ordered ZrSnS₂Te₀.₅Se₁.₅, two-dimensional crystal; DFT (PBE) (remark: doubtful: it includes the strain energy of another functional's geometry); mixing energy relative to isostructural ZrSnS₂Se₂ and ZrSnS₂Te₂ sheets: -0.107 meV per atom